crystal; space group; theory; atomic volume [Å³/atom]
Bi₆Se₄S₂Te₃; P1̄, no. 2; HSE06+D3; 30
Cu₂SiTe₃; Cm, no. 8; BLYP; 29
LaCmCl₆; P6̄, no. 174; DFT (PBEsol); 25
Ca2V3O8; C2/m; PET-OMat-S (machine-learned potential); 13
AgCd₂TlS₄; I4̄2m, no. 121; SOGGA; 25
Hf₇TiCo₄Au₄; Cm, no. 8; r2SCAN meta-GGA; 17
HfAu; Pmma, no. 51; r2SCAN meta-GGA; 19
michenerite (PdBiTe); -; PET-MAD-S 1.6 (machine-learned potential); 25
ZrTi₂Pt₉; P3̄m1, no. 164; MACE-MPA-0 (machine-learned potential); 16
MgRuNiAl; F4̄3m, no. 216; r2SCAN meta-GGA; 13
Fr₂TlAlF₆; Fm3̄m, no. 225; DFT (PBEsol); 19
LaHf₂Ir₂; I4/mmm, no. 139; PET-OMAD-S (machine-learned potential); 22